Crystal; Space group; Theory; Result
InCuZr2; P4/mmm, No. 123; r2SCAN meta-GGA; "plasma frequency 3.66 eV; rms Fermi velocity 4.16 ×10⁵ m/s; resistivity times mean free path 16.7 ×10⁻¹⁶ Ω m²; lowest plasma frequency 3.44 eV; highest plasma frequency 3.77 eV; resistivity times mean free path along best axis 13.9 ×10⁻¹⁶ Ω m²"
IrYF6; R-3, No. 148; r2SCAN meta-GGA; "bulk over shear modulus 1.04; longitudinal sound speed 2.59 km/s; transverse sound speed 1.68 km/s; mean sound speed 1.85 km/s; Debye temperature 223 K; minimum lattice thermal conductivity 0.55 W/(m K)"
TaEu2CeO6; P21/c, No. 14; r2SCAN+U; formation energy -3.46 eV/atom
Y5BTe2; Pbam, No. 55; r2SCAN+rVV10; "field gradient Vzz (B) -0.50 ×10²¹ V/m²; field gradient's asymmetry (B) 0.97; quadrupole coupling size (B) 0.489 MHz; highest NQR line (B) 0.280 MHz; field gradient Vzz (Te) -7.19 ×10²¹ V/m²; field gradient's asymmetry (Te) 0.73"
Al2ZnAg3; Imma, No. 74; r2SCAN meta-GGA; "reflectance (450 nm) 69 %; reflectance (550 nm) 73 %; reflectance (633 nm) 76 %; reflectance (650 nm) 77 %"
NbScMg2N4; P2/m, No. 10; r2SCAN meta-GGA; "nearest neighbours (Nb–N) 2.09 Å; nearest neighbours (Mg–N) 2.20 Å; nearest neighbours (Sc–N) 2.20 Å"
MgPdAgAu; F-43m; r2SCAN meta-GGA; calculated band gap 0.00 eV
AlKP2S6; Fdd2, No. 43; r2SCAN+rVV10; "energy above hull 7 meV/atom; cohesive energy 3.81 eV/atom; density 2.08 g/cm³"